DFT results

r²SCAN gives the Bi6O12W (10-10) surface (R-3) (Bi termination above BiO (out of BiO2), a half-occupied layer of O, O (out of BiO2) and BiO2) a calculated E_g,surf of 2.71 eV. r²SCAN with HSE06 band edges predicts that a Li_i center in Nb2O13Se4 (Pc) (in the growth that favours it most) (remark: further charges may be stable) has a ΔE_f(q = +1) with the Fermi energy at the VBM of -1.57 eV. HSE predicts that a H_i center in monoclinic wolframite scandium niobate (remark: further charges may be stable) has a (0/+) thermodynamic transition level above the valence band edge of 4.39 eV and a (0/+) thermodynamic transition level below the conduction band edge of 0.81 eV. HSE gives the AgAs2In3S2 (1 1 4) surface (P-4m2) (AgAs2In3S2 termination above AgAs2In3S2, from the bulk band edges) an ionisation energy of 5.59 eV. r²SCAN+rVV10 with HSE06 band edges gives a Pd_Rb center in Pd3Rb2Se4 (Fddd) (remark: further charges may be stable) a (−/0) thermodynamic transition level above the valence band edge of 0.71 eV and a (−/0) thermodynamic transition level below the conduction band edge of 0.92 eV. r²SCAN gives the FeNb4P (1 0 0) surface (P4/mcc) (a half-occupied layer of P termination above Nb) an isotropic surface stress f (tensile positive) of 0.8 N/m. r²SCAN predicts that the (0001) surface of NiAs-type TiAs (P63/mmc) (ending in half a plane of As over Ti) has a work function of 4.86 eV. r²SCAN with HSE06 band edges predicts that a V_Si center in Ba3Ca2N6Si2 (C2/c) (in the growth that favours it most) has a ΔE_f(q = -3) with the Fermi energy at the VBM of 10.14 eV and a ΔE_f(q = -4) with the Fermi energy at the VBM of 12.13 eV.